Al(acac) adsorbed on Al/Cu-terminated θ-CuAl2(101) (acac: acetylacetonate) was studied in rev-vdW-DF2, where its adsorbate net charge from Bader charge analysis equals -0.50 e, its adsorbate-induced work function change, one adsorbate per 1.41 nm² equals -0.19 eV and its highest harmonic wavenumber of the adsorbate equals 3068 cm-1.

adsorbed Si<sub>2</sub>Cl<sub>6</sub> on a bare β-Si<sub>3</sub>N<sub>4</sub> (0001) surface (intact molecule, surface coverage 0.67 nm^-2) was studied in r²SCAN+rVV10 (remark: partly dissociated, with a bond stretched by over 18%; the surface is metastable, as it has a lower form; at best metastable, as a reacted form is lower in r2SCAN+rVV10), where its Q<sub>Bader</sub>(adsorbate), net equals -0.06 e and its adsorbate-induced shift of the vacuum level equals 0.31 eV.

SiF<sub>3</sub> on Si-terminated Mo<sub>3</sub>Si(110) with 14.8 preadsorbed Si atoms per nm² (cell cross-section 1.35 nm^2) was studied in rev-vdW-DF2 (remark: the surface itself rearranges; the layer has a lower arrangement that the search missed), where its adsorbate net charge from Bader charge analysis equals -0.29 e, its adsorption-induced work function change equals 0.40 eV and its highest harmonic wavenumber of the adsorbate equals 902 cm-1.

OH adsorbed on bare Ni(100) (coverage 1.04 per nm², intact) was studied in r²SCAN+rVV10, where its Q<sub>Bader</sub>(adsorbate), net equals -0.61 e, its work function change upon adsorption equals -0.48 eV and its absolute Hirshfeld spin moment of the adsorbate equals 0.09 μ_B.

Within rev-vdW-DF2, Al(N(CH3)2)F adsorbed on Al-terminated NiAl(100) is found to have an adsorbate net charge from Bader charge analysis of -0.66 e, an adsorbate-induced work function change, one adsorbate per 1.0 nm² of 0.20 eV and a highest harmonic wavenumber of the adsorbate of 2999 cm-1.

acetic acid adsorbed on fluorinated bixbyite Y2O3(111), with 9.3 F per nm² (intact molecule, surface coverage 0.52 nm^-2) was studied in r²SCAN+rVV10 (remark: one of several forms of this termination; at best metastable, as a reacted form is lower in r2SCAN+rVV10), where its Q<sub>Bader</sub>(adsorbate), net equals 0.01 e and its adsorbate-induced shift of the vacuum level equals -0.41 eV.

Within rev-vdW-DF2, SiH3N(CH3)2 adsorbed on Si-terminated CoSi2(111) precovered with 2.7 Me-amd per nm² (1.49 nm² cell, Me-amd: N,N'-dimethylacetamidinate) (remark: an adsorbed state may be short-lived; the layer has a lower arrangement that the search missed) is found to have an adsorbate net charge from Bader charge analysis of -0.01 e, an adsorption-induced work function change of 0.13 eV and a highest harmonic wavenumber of the adsorbate of 3015 cm-1.

Within rev-vdW-DF2, Ru(cyclo[CCHCHCHCHCH]) adsorbed on Ru/Si-terminated CsCl-type RuSi(110) precovered with 14.4 Si per nm² (cell cross-section 0.97 nm^2) (remark: the surface itself rearranges) is found to have an adsorbate net charge from Bader charge analysis of -1.27 e, an adsorption-induced work function change of -0.40 eV and a highest harmonic wavenumber of the adsorbate of 3096 cm-1.

Within r²SCAN+rVV10, nitrogen atom adsorbed on the clean (110) facet of GaSb (coverage of 0.63 nm⁻²) (remark: a bond of the surface opens) is found to have a Q<sub>Bader</sub>(adsorbate), net of -1.52 e, an adsorbate-induced shift of the vacuum level of -0.08 eV and an absolute Hirshfeld spin moment of the adsorbate of 0.13 μ_B.

Within r²SCAN+rVV10, atomic nitrogen adsorbed on the clean (0001) facet of Re (coverage of 0.95 nm⁻²) is found to have a Q<sub>Bader</sub>(adsorbate), net of -1.17 e, a work function change upon adsorption of 0.03 eV and an absolute Hirshfeld spin moment of the adsorbate of 0.00 μ_B.

H<sub>2</sub> on an initially clean (110) surface of GaAs (intact molecule, surface coverage 0.74 nm^-2) was studied in r²SCAN+rVV10, where its Q<sub>Bader</sub>(adsorbate), net equals -0.01 e and its adsorbate-induced shift of the vacuum level equals -0.05 eV.

Within r²SCAN+rVV10, SiMe3Cl adsorbed on fluorinated wurtzite ZnO(0001), with 5.6 bridging F per nm² (intact molecule, surface coverage 0.92 nm^-2) (remark: the slab has an unscreened polarization field; at best metastable, as a reacted form is lower in r2SCAN+rVV10; a bond of the surface opens) is found to have a Q<sub>Bader</sub>(adsorbate), net of 0.08 e and an adsorbate-induced shift of the vacuum level of -1.15 eV.

Within rev-vdW-DF2, adsorbed SiH<sub>2</sub>Cl<sub>2</sub> on Si-terminated NiSi<sub>2</sub>(111) carrying 8.7 pre-adsorbed Cl per nm² (cell cross-section 1.15 nm^2) (remark: the surface itself rearranges) is found to have an adsorbate net charge from Bader charge analysis of 0.01 e, an adsorption-induced work function change of -0.26 eV and a highest harmonic wavenumber of the adsorbate of 2216 cm-1.

Within rev-vdW-DF2, adsorbed TaCl<sub>5</sub> on the aluminum-terminated (110) surface of Al<sub>3</sub>Ta already bearing 7.2 CH<sub>3</sub> per square nanometer (cell cross-section 1.4 nm^2) (remark: an adsorbed state may be short-lived; the layer has a lower arrangement that the search missed) is found to have an adsorbate net charge from Bader charge analysis of -0.10 e, an adsorption-induced work function change of 0.14 eV and a highest harmonic wavenumber of the adsorbate of 399 cm-1.

Within rev-vdW-DF2, adsorbed CH<sub>3</sub>CH(CH<sub>3</sub>)OH on Mo(110) with preadsorbed I at 5.3 atoms/nm² (cell cross-section 1.12 nm^2) is found to have an adsorbate net charge from Bader charge analysis of -0.05 e, an adsorption-induced work function change of -0.46 eV and a highest harmonic wavenumber of the adsorbate of 3389 cm-1.

Rh(CH<sub>2</sub>CHCH<sub>2</sub>)(CO)<sub>2</sub> adsorbed on CH<sub>2</sub>CHCH<sub>2</sub>-precovered Rh(211) with 1.9 CH<sub>2</sub>CHCH<sub>2</sub> per nm² (cell cross-section 1.07 nm^2) was studied in rev-vdW-DF2 (remark: the layer rearranges into a higher form than its reference, and a lower one may exist), where its adsorbate net charge from Bader charge analysis equals -0.44 e, its adsorption-induced work function change equals 0.51 eV and its highest harmonic wavenumber of the adsorbate equals 3040 cm-1.